Relaxed structures from a DFT study of randomly placed Zn atoms on Ru sites in RuAl (Pm-3m); 6.1 per 100 lattice sites, or 12% of the Ru sites

They can include metastable forms, forms that only their symmetry keeps from distorting, and reference structures, such as a clean host or a free molecule. Many lattices were held, and may come from another functional. Learned potentials proposed many of the starting structures, and made any amorphous part.

A periodic cell (106 Al, 93 Ru and 13 Zn atoms), relaxed in PBEsol with the lattice free:
212
Lattice="0.0088 -11.9939 5.9705 2.9789 -6.001 -11.9445 14.8636 2.9874 2.9849" pbc="T T T"
Al 4.51 -7.471 -10.358
Ru 2.936 -9.036 -8.973
Ru 8.976 -6.032 -8.96
Ru 11.926 -6.016 -8.978
Ru 5.953 -9.016 -8.941
Ru 2.936 -6.037 -8.949
Ru 5.968 -6.002 -8.831
Al 7.547 -4.492 -7.551
Al 4.487 -13.373 -7.458
Al 7.463 -10.491 -7.458
Al 4.38 -7.584 -7.521
Al 7.522 -7.595 -7.538
Al 10.433 -7.516 -7.482
Al 13.423 -7.497 -7.501
Al 4.378 -4.506 -7.55
Al 10.42 -4.515 -7.47
Al 4.461 -10.505 -7.439
Al 13.342 -4.584 -7.419
Al 16.319 -4.516 -7.324
Ru 3.092 -15.035 -6.056
Zn 5.938 -15.037 -5.981
Ru 2.979 -12.013 -5.964
Ru 11.926 -11.962 -5.98
Ru 2.961 -9.004 -5.958
Ru 8.947 -9.006 -5.981
Ru 11.947 -8.982 -6.002
Ru 5.94 -8.93 -5.981
Zn 5.933 -6.155 -5.995
Ru 11.898 -6.056 -5.978
Ru 3.054 -6 -5.957
Ru 8.86 -6.026 -5.992
Ru 14.859 -6.018 -5.952
Ru 3.092 -2.979 -5.986
Ru 11.903 -3.05 -5.963
Ru 14.823 -2.984 -5.994
Zn 5.906 -2.92 -5.978
Ru 5.963 -12.007 -5.947
Ru 8.948 -11.993 -5.905
Ru 14.856 -9.037 -5.947
Ru 8.818 -3.007 -5.892
Al 10.433 -4.601 -4.553
Al 10.457 -1.51 -4.569
Al 10.481 -13.555 -4.543
Al 7.438 -13.504 -4.476
Al 13.336 -13.428 -4.524
Al 4.462 -10.491 -4.476
Al 7.397 -10.433 -4.545
Al 10.49 -10.431 -4.546
Al 10.4 -7.529 -4.474
Al 13.397 -7.51 -4.46
Al 7.476 -4.627 -4.478
Al 1.518 -4.486 -4.509
Al 13.378 -4.516 -4.462
Al 13.35 -1.483 -4.453
Al 16.369 -1.493 -4.467
Al 4.428 -16.59 -4.414
Al 7.49 -16.56 -4.397
Al 4.443 -13.438 -4.438
Al 13.385 -10.514 -4.441
Al 16.31 -10.468 -4.387
Al 4.391 -7.582 -4.417
Al 7.516 -7.591 -4.414
Al 16.335 -7.529 -4.446
Al 4.392 -4.5 -4.409
Al 16.332 -4.502 -4.448
Ru 5.954 -5.997 -3.098
Ru 6.093 -2.973 -3.12
Ru 3.02 -14.991 -3.036
Ru 5.977 -15.007 -2.968
Ru 11.985 -15.01 -2.989
Zn 14.843 -15.013 -2.978
Ru 8.965 -14.93 -2.998
Ru 14.894 -12.084 -2.982
Ru 2.942 -11.971 -2.993
Ru 6.045 -12.011 -3.01
Ru 11.824 -12.009 -2.987
Zn 8.984 -11.944 -2.99
Ru 8.944 -9.108 -2.968
Ru 5.96 -9.01 -2.984
Ru 11.909 -9.002 -2.983
Ru 8.938 -6.004 -2.974
Ru 11.89 -6.018 -2.998
Ru 14.866 -6.003 -2.967
Zn 8.933 -3.11 -2.978
Ru 3.016 -2.985 -2.975
Ru 11.798 -3.016 -3.006
Ru 14.862 -2.985 -3.001
Ru 2.96 -8.996 -2.904
Ru 14.849 -9.006 -2.945
Ru 2.984 -6.012 -2.91
Al 4.426 -13.424 -1.592
Al 4.518 -10.571 -1.582
Al 1.448 -10.52 -1.605
Al 1.397 -7.48 -1.574
Al 4.54 -7.492 -1.59
Al 1.471 -4.458 -1.647
Al 4.55 -4.415 -1.592
Al 7.456 -13.485 -1.511
Al 13.377 -10.536 -1.497
Al 16.359 -10.528 -1.5
Al 7.414 -7.504 -1.499
Al 10.41 -7.521 -1.491
Al 13.382 -7.491 -1.492
Al 16.344 -7.505 -1.488
Al 7.356 -4.594 -1.463
Al 10.465 -4.582 -1.458
Al 13.377 -4.494 -1.516
Al 16.351 -4.491 -1.489
Al 1.536 -1.463 -1.54
Al 4.475 -1.505 -1.479
Al 13.35 -1.498 -1.528
Al 10.467 -13.593 -1.443
Al 16.416 -13.467 -1.449
Al 13.32 -13.44 -1.443
Al 7.364 -10.445 -1.439
Al 10.48 -10.424 -1.427
Al 7.344 -1.518 -1.408
Al 10.486 -1.524 -1.422
Ru 8.94 -12.009 -0.057
Ru 8.915 -3.023 -0.109
Ru 8.926 -0.034 -0.084
Ru 2.908 -11.96 -0.024
Ru 5.915 -12.034 -0.027
Ru 11.861 -11.995 -0.013
Ru 14.872 -12.019 0.002
Zn 2.993 -9.088 -0.037
Ru 8.888 -8.994 -0.008
Ru 11.939 -8.963 0.013
Ru 14.838 -9.04 0.037
Ru 5.831 -6.015 -0.005
Ru 8.924 -5.998 -0.028
Ru 11.902 -6.007 0.006
Ru 14.847 -6.009 0.012
Zn 2.983 -5.842 -0.046
Ru 2.878 -3.065 0.001
Ru 5.915 -3.028 -0.017
Ru 11.893 -3.045 -0.009
Ru 14.852 -2.979 -0.036
Ru 5.924 -0.003 0.026
Ru 11.887 -0.013 0.019
Ru 14.868 0.022 -0.017
Ru 5.782 -8.98 0.075
Ru 2.94 0.004 0.065
Al 7.425 -10.484 1.331
Al 7.456 -13.366 1.431
Al 16.416 -10.584 1.426
Al 10.437 -10.41 1.422
Al 7.463 -7.446 1.42
Al 13.353 -1.549 1.419
Al 10.353 1.431 1.432
Al 13.375 1.498 1.354
Al 1.584 -13.545 1.532
Al 4.476 -10.625 1.509
Al 13.32 -10.583 1.452
Al 10.394 -7.504 1.502
Al 1.498 -7.424 1.538
Al 4.465 -7.43 1.55
Al 13.363 -7.447 1.478
Al 7.449 -4.513 1.452
Al 10.404 -4.509 1.486
Al 13.413 -4.486 1.5
Al 4.456 -1.521 1.511
Al 7.455 -1.519 1.455
Al 10.4 -1.516 1.469
Al 7.444 1.496 1.493
Al 4.443 -13.421 1.564
Al 1.586 -10.547 1.59
Al 1.483 -4.486 1.635
Al 4.509 -4.431 1.559
Ru 3.012 -11.968 3.014
Ru 11.772 -11.991 2.976
Ru 6.115 -11.931 2.985
Zn 8.945 -11.858 3.025
Ru 14.879 -11.924 2.994
Ru 8.824 -9.069 2.984
Ru 3.026 -8.987 3.039
Zn 5.969 -9.005 3.012
Ru 11.936 -9.006 2.972
Zn 14.855 -9.033 2.998
Ru 2.996 -6.009 2.956
Ru 5.988 -6.026 2.984
Ru 8.921 -6.015 2.973
Ru 11.94 -5.991 2.976
Ru 6.011 -3.015 2.964
Ru 8.94 -3.008 2.966
Ru 11.914 -2.97 2.951
Ru 14.977 -2.935 2.986
Zn 14.857 -0.008 2.998
Ru 11.993 0.066 2.977
Ru 14.769 2.877 2.976
Ru 15.015 -6.06 3.096
Al 10.434 -4.505 4.441
Al 13.349 -4.438 4.401
Al 1.475 -10.647 4.495
Al 4.477 -10.632 4.511
Al 13.291 -10.558 4.501
Al 10.474 -10.41 4.541
Al 10.409 -7.486 4.457
Al 13.266 -7.488 4.478
Al 4.477 -7.351 4.504
Al 7.489 -7.44 4.545
Al 7.459 -4.499 4.477
Al 13.311 -1.566 4.527
Al 7.41 -10.467 4.648
Ru 5.831 -8.974 5.928
Ru 14.847 -8.971 5.882
Ru 8.935 -8.999 5.958
Ru 11.894 -8.952 6.032
Ru 11.947 -5.97 5.992
Zn 14.869 -5.979 5.982
Ru 14.832 -3.049 5.97
Al 13.401 -7.505 7.472

A periodic cell (106 Al, 93 Ru and 13 Zn atoms), relaxed in PBEsol with the lattice free:
212
Lattice="-3.0009 5.9675 -11.9019 2.9999 -11.9342 -5.9504 -14.9993 -2.9831 -0.001" pbc="T T T"
Ru -0.039 -5.963 -17.712
Al -10.603 -7.362 -16.412
Al -7.384 -7.358 -16.446
Al -4.485 -7.431 -16.361
Al -13.461 -7.348 -16.412
Al -7.565 -4.56 -16.428
Al -4.396 -4.562 -16.382
Al -1.591 -4.385 -16.412
Zn -8.99 -8.889 -14.888
Ru -15.041 -5.971 -14.895
Ru -8.99 -6.005 -14.933
Ru -2.919 -5.968 -14.859
Zn -0.014 -5.923 -14.882
Ru -12.009 -5.819 -14.903
Ru -5.991 -5.835 -14.906
Zn -12.009 -3.015 -14.911
Ru -3.085 -2.982 -14.862
Ru -14.983 -2.938 -14.903
Ru -8.915 -2.933 -14.898
Ru -12.068 -8.888 -14.755
Zn -5.975 -3.014 -14.761
Al -13.495 -10.563 -13.412
Al -7.436 -7.36 -13.353
Al -4.481 -7.425 -13.384
Al -13.511 -7.261 -13.399
Al -10.539 -7.284 -13.423
Al -10.409 -4.503 -13.351
Al -1.522 -1.491 -13.374
Al -4.489 1.469 -13.372
Al -1.535 -7.517 -13.333
Al -4.413 -4.551 -13.299
Al -13.592 -4.497 -13.337
Al -7.551 -4.538 -13.303
Al -1.558 -4.406 -13.325
Al -16.556 -1.554 -13.332
Al -13.571 -1.585 -13.339
Al -10.424 -1.578 -13.347
Al -4.445 -1.445 -13.288
Al -7.429 1.527 -13.345
Al -7.494 -1.511 -13.232
Ru -9.109 -8.929 -12.048
Ru 0.096 -5.956 -12.011
Ru -14.96 0.009 -12.005
Ru -9.05 0.034 -11.972
Ru -2.997 -8.976 -11.888
Zn -12.033 -8.897 -11.945
Ru -6.011 -8.924 -11.947
Ru 0.026 -8.946 -11.927
Ru -15.027 -5.964 -11.881
Ru -9.006 -6.001 -11.873
Ru -5.975 -5.952 -11.869
Ru -2.955 -5.999 -11.872
Ru -12 -5.927 -11.878
Ru -15.017 -2.979 -11.893
Ru -11.994 -2.952 -11.945
Ru -8.992 -2.982 -11.891
Ru -5.977 -3.013 -11.904
Ru -3.023 -2.971 -11.856
Zn -11.995 0.011 -11.873
Ru -6.01 -0.008 -11.872
Ru -8.956 3.001 -11.916
Ru -5.976 2.956 -11.879
Ru -2.994 2.97 -11.893
Ru -3.012 -0.004 -11.838
Ru -15.04 2.986 -11.837
Ru -12.001 2.929 -11.734
Al -7.563 -10.311 -10.552
Al -10.524 -10.418 -10.456
Al -4.502 -10.369 -10.498
Al -13.531 -10.5 -10.392
Al -7.508 -7.484 -10.419
Al -4.503 -7.495 -10.409
Al -1.455 -7.489 -10.434
Al -13.545 -7.372 -10.389
Al -10.468 -7.419 -10.373
Al -13.518 -4.455 -10.397
Al -10.475 -4.462 -10.385
Al -7.503 -4.473 -10.391
Al -4.491 -4.493 -10.376
Al -1.493 -4.49 -10.42
Al -16.485 -1.477 -10.416
Al -13.563 -1.536 -10.378
Al -10.422 -1.544 -10.365
Al -7.488 -1.51 -10.374
Al -4.537 -1.505 -10.361
Al -1.502 -1.493 -10.399
Al -16.475 1.436 -10.443
Al -13.664 1.526 -10.379
Al -10.333 1.534 -10.402
Al -7.487 1.5 -10.382
Al -4.523 1.483 -10.386
Al -4.558 4.407 -10.44
Ru -11.986 0.095 -9.066
Ru -12.007 -8.935 -9.023
Ru -2.982 -6.032 -8.959
Ru 0.039 -5.948 -8.993
Ru -12.002 -2.947 -8.954
Zn -9.109 -11.955 -8.915
Zn -6.102 -11.961 -8.944
Ru -11.938 -11.94 -8.948
Ru -2.985 -9.079 -8.874
Ru -9.021 -9.018 -8.941
Ru -6.021 -9.049 -8.943
Ru 0.01 -8.974 -8.931
Ru -12.003 -5.953 -8.934
Ru -9.006 -5.995 -8.914
Ru -6.024 -5.985 -8.923
Ru -15.021 -2.991 -8.901
Ru -8.981 -2.994 -8.875
Ru -2.996 -2.997 -8.916
Ru -0.02 -2.967 -8.909
Ru -15.005 0.009 -8.949
Ru -9.008 0.022 -8.928
Ru -6.005 -0.008 -8.876
Ru -2.989 0.016 -8.936
Ru -9.018 3.049 -8.911
Ru -6.004 2.982 -8.897
Ru -3.026 3.008 -8.94
Ru -5.996 -3.006 -8.799
Al -1.42 -7.404 -7.56
Al -1.307 -10.467 -7.471
Al -13.492 -10.432 -7.477
Al -13.493 -7.447 -7.461
Al -4.566 -7.43 -7.525
Al -7.559 -4.561 -7.469
Al -4.419 -4.58 -7.502
Al -13.495 -4.475 -7.457
Al -1.491 -4.522 -7.474
Al -13.485 -1.474 -7.467
Al -10.518 -1.459 -7.45
Al -7.547 -1.415 -7.45
Al -4.44 -1.442 -7.474
Al -13.505 1.376 -7.468
Al -1.513 1.504 -7.454
Al -10.599 -13.497 -7.361
Al -10.614 -10.355 -7.408
Al -4.58 -10.413 -7.448
Al 1.512 -10.449 -7.438
Al -7.51 -10.317 -7.358
Al -10.517 -7.454 -7.429
Al -7.51 -7.463 -7.429
Al -10.519 -4.494 -7.442
Al -1.52 -1.499 -7.444
Al -10.453 1.438 -7.395
Al -7.509 1.474 -7.408
Al -4.506 1.474 -7.413
Ru -6.001 -11.972 -6.104
Ru -9.023 -11.89 -6.096
Ru -2.974 -11.819 -6.116
Zn -2.941 -8.944 -6.076
Ru 0.026 -11.958 -5.961
Ru -12.05 -11.934 -5.976
Ru -0.084 -8.907 -5.958
Ru -2.985 -6.085 -5.969
Ru 0 -5.968 -6
Ru -15.029 -2.987 -5.998
Ru -12.026 -2.997 -5.987
Ru -8.974 -2.99 -5.987
Zn -5.962 -3.032 -5.978
Ru -2.988 -3.036 -5.997
Ru -0.004 -2.987 -5.968
Ru -2.983 -0.023 -5.957
Ru -9.007 -8.956 -5.888
Ru -12.033 -8.918 -5.948
Ru -5.926 -8.911 -5.934
Ru -9.013 -5.972 -5.892
Ru -12.033 -5.944 -5.885
Ru -5.996 -5.851 -5.863
Ru -14.992 0.005 -5.946
Ru -12.011 0.006 -5.902
Ru -5.987 -0.096 -5.81
Ru -9.011 -0.013 -5.816
Al -10.596 -10.483 -4.551
Al -7.42 -10.487 -4.552
Al -10.551 -1.611 -4.573
Al -13.573 -7.502 -4.518
Al -7.485 -7.45 -4.539
Al -10.525 -7.445 -4.548
Al -4.511 -7.423 -4.517
Al 1.467 -7.449 -4.477
Al -4.317 -4.521 -4.462
Al -1.481 -4.512 -4.469
Al -13.569 -4.414 -4.517
Al -10.476 -4.417 -4.497
Al -13.562 -1.563 -4.533
Al -7.55 -1.567 -4.497
Al -4.319 -1.548 -4.482
Al -1.472 -1.526 -4.471
Al -4.403 1.528 -4.526
Al -1.49 1.483 -4.467
Al -1.415 -7.375 -4.448
Al -7.651 -4.478 -4.421
Ru -5.979 -2.992 -3.083
Zn -12.043 -5.952 -2.964
Ru 0.01 -5.962 -2.951
Ru -14.992 -2.993 -2.975
Ru -12.016 -2.965 -2.974
Ru -2.97 -3.037 -2.976
Ru 0.061 -2.993 -2.969
Zn -5.867 -0.029 -2.999
Ru -2.974 -0.041 -2.992
Ru -3.039 -6.109 -2.938
Zn -5.985 -5.945 -2.947
Ru -9.01 -2.911 -2.934
Ru -9.021 -6.044 -2.824
Al -10.515 -4.345 -1.458
Al -7.496 -4.34 -1.477
Al -4.396 -1.564 -1.454
Al -1.468 -1.512 -1.476
Al -13.577 -4.401 -1.414
Al -10.557 -1.614 -1.369
Al -7.455 -1.592 -1.413

A periodic cell (106 Al, 93 Ru and 13 Zn atoms), relaxed in PBEsol with the lattice free:
212
Lattice="0.0041 -5.9985 11.8683 -8.9781 8.9955 5.9301 -11.9697 -8.9922 -2.9684" pbc="T T T"
Al -13.257 -7.447 -1.521
Al -10.5 -7.433 -1.448
Ru -14.955 -6.075 -0.11
Ru -9.009 -2.982 -0.114
Ru -11.988 -8.998 -0.004
Ru -11.991 -5.982 0.033
Ru -9.002 -6.02 -0.023
Ru -5.977 -2.988 -0.006
Al -7.576 -4.552 1.388
Al -4.482 -4.601 1.405
Al -16.453 -4.516 1.449
Al -7.598 -1.499 1.365
Al -4.496 -1.478 1.447
Al -1.33 -1.47 1.389
Al -10.464 -7.495 1.481
Al -13.386 -7.413 1.55
Al -13.482 -4.485 1.48
Al -10.463 -4.482 1.474
Al -13.502 -1.506 1.484
Al -10.485 -1.469 1.493
Zn -6.108 -3.088 2.94
Zn -2.84 -3.059 2.944
Ru -8.94 -2.972 2.921
Ru -11.936 -8.966 2.973
Ru -8.978 -9.014 2.952
Ru -14.951 -5.974 2.96
Ru -11.949 -5.958 2.992
Ru -8.984 -5.994 2.956
Ru -6.011 -5.872 3.013
Ru -17.912 -2.998 2.995
Ru -14.979 -3.001 2.972
Ru -11.986 -2.991 2.972
Zn -17.954 -0.033 2.971
Ru -15.105 0.022 2.997
Ru -11.999 -0.011 2.988
Ru -8.903 -0.014 2.984
Zn -6.141 0.078 2.963
Zn -2.87 0.104 2.957
Ru -6.017 2.938 2.958
Ru -9.01 2.996 2.979
Al -13.474 -10.48 4.411
Al -10.439 -10.494 4.443
Al -13.478 -7.505 4.415
Al -10.446 -7.486 4.439
Al -7.543 -7.527 4.409
Al -13.48 -4.477 4.447
Al -10.473 -4.471 4.446
Al -10.49 1.478 4.443
Al -7.484 4.48 4.444
Al -16.437 -4.512 4.472
Al -7.664 -4.508 4.454
Al -4.403 -4.54 4.457
Al -19.5 -1.585 4.498
Al -16.403 -1.571 4.543
Al -13.488 -1.5 4.47
Al -10.479 -1.503 4.452
Al -7.607 -1.526 4.546
Al -4.502 -1.506 4.47
Al -1.359 -1.493 4.538
Al -13.419 1.406 4.52
Al -7.564 1.57 4.513
Al -4.491 1.617 4.502
Al -13.362 4.503 4.547
Al -10.492 4.485 4.452
Al -16.488 1.478 4.571
Ru -5.992 -3.098 5.793
Ru -2.987 -2.994 5.803
Ru -5.997 -0.006 5.8
Ru -2.99 0.008 5.784
Ru -11.974 -12.031 5.892
Ru -14.964 -8.998 5.88
Ru -11.941 -8.971 5.887
Ru -14.953 -6.013 5.924
Ru -12.005 -5.98 5.902
Ru -8.975 -6.004 5.945
Zn -5.988 -5.97 5.936
Ru -17.944 -3.016 5.942
Ru -11.991 -3.003 5.95
Ru -17.987 -0.035 5.879
Ru -14.943 2.992 5.878
Ru -11.946 2.97 5.914
Ru -8.981 2.989 5.938
Ru -5.986 3.015 5.946
Ru -8.962 5.973 5.915
Ru -8.94 -8.979 5.998
Ru -14.938 -3.026 5.982
Ru -9.018 -3.02 5.959
Ru -14.964 0.001 5.961
Ru -11.959 -0.035 5.98
Ru -9.009 0.004 5.959
Ru -11.959 6.022 6.071
Al -10.499 -10.529 7.318
Al -13.388 -10.417 7.332
Al -16.468 -7.536 7.386
Al -13.469 -7.533 7.402
Al -7.531 -7.465 7.389
Al -10.548 -7.44 7.35
Al -16.461 -4.53 7.422
Al -10.501 -4.507 7.441
Al -1.557 -4.436 7.372
Al -19.458 -1.522 7.416
Al -16.444 -1.484 7.418
Al -7.47 -1.521 7.377
Al -4.487 -1.507 7.352
Al -16.472 1.506 7.411
Al -13.455 1.505 7.428
Al -10.48 1.504 7.437
Al -7.471 1.5 7.386
Al -4.482 1.479 7.371
Al -10.396 4.419 7.357
Al -7.473 4.502 7.424
Al -4.371 -7.367 7.519
Al -13.47 -4.515 7.45
Al -7.538 -4.465 7.46
Al -4.406 -4.423 7.459
Al -13.469 -1.492 7.467
Al -10.494 -1.521 7.452
Ru -5.985 -3.018 8.845
Ru -6.006 0.006 8.831
Ru -11.935 -11.949 8.864
Ru -8.841 -11.914 8.904
Ru -14.97 -9.09 8.875
Ru -11.901 -9.004 8.89
Zn -9.074 -9.001 8.913
Ru -14.998 -6.057 8.867
Ru -8.958 -6.087 8.884
Ru -5.992 -6.051 8.868
Ru -17.953 -6.025 8.908
Ru -11.984 -6.019 8.886
Ru -20.92 -3.017 8.923
Ru -17.913 -2.986 8.878
Ru -14.984 -3.017 8.919
Ru -8.983 -3.006 8.894
Ru -14.975 0.049 8.935
Ru -8.956 0.006 8.872
Ru -8.927 3.005 8.892
Ru -5.973 2.978 8.9
Ru -11.951 3.067 8.901
Ru -9.042 5.974 8.915
Zn -5.87 -8.83 8.987
Ru -2.9 -5.979 8.97
Ru -11.993 -3.006 9.009
Ru -2.968 -2.981 8.958
Ru -11.956 0.005 8.992
Al -13.48 1.568 10.246
Al -13.55 -4.608 10.309
Al -10.425 -4.58 10.297
Al -4.534 -4.528 10.344
Al -19.353 -4.439 10.333
Al -13.554 -1.474 10.313
Al -10.404 -1.49 10.292
Al -4.554 -1.453 10.267
Al -10.383 1.584 10.319
Al -10.532 -10.549 10.445
Al -13.384 -10.435 10.422
Al -16.476 -7.535 10.377
Al -13.482 -7.518 10.369
Al -10.553 -7.424 10.434
Al -16.463 -4.526 10.382
Al -7.501 -4.483 10.382
Al -1.46 -4.466 10.4
Al -16.43 -1.475 10.396
Al -7.509 -1.502 10.358
Al -7.482 1.48 10.392
Al -7.467 4.484 10.406
Al -7.481 -10.511 10.5
Al -7.473 -7.381 10.486
Al -4.377 -7.375 10.524
Al -10.365 4.41 10.458
Ru -14.954 -9.033 11.833
Ru -17.897 -2.988 11.849
Ru -5.983 -2.977 11.814
Zn -2.984 -2.936 11.843
Ru -5.983 -0.044 11.829
Zn -11.96 0.128 11.81
Ru -11.959 -8.971 11.899
Ru -18.068 -6.025 11.943
Ru -15.002 -6.012 11.858
Ru -11.993 -5.955 11.868
Ru -9.013 -5.957 11.864
Zn -11.971 -3.129 11.852
Ru -14.802 -2.979 11.944
Ru -9.129 -2.979 11.853
Ru -9.081 -0.003 11.866
Ru -11.982 2.955 11.876
Ru -5.969 -5.971 11.967
Ru -2.926 -5.875 12.034
Ru -14.837 0.114 11.991
Ru -8.954 2.974 11.978
Al -16.47 -4.51 13.235
Al -16.426 -1.51 13.238
Al -16.417 -7.577 13.281
Al -7.581 -4.392 13.267
Al -4.582 -4.41 13.311
Al -19.385 -4.323 13.338
Al -7.519 -1.51 13.327
Al -7.431 1.396 13.289
Al -13.516 -4.695 13.38
Al -10.44 -4.573 13.437
Al -10.442 -1.5 13.441
Al -4.566 -1.479 13.397
Al -13.445 -1.447 13.376
Al -10.47 1.513 13.388
Ru -20.792 -5.964 14.72
Ru -12.098 -3.01 14.737
Ru -12.018 0.007 14.844
Ru -9.006 0.038 14.831
Ru -6.01 -0.018 14.838
Zn -8.917 3.008 14.842
Zn -14.972 -3.106 14.872
Al -7.463 1.333 16.335
Al -10.502 1.463 16.405
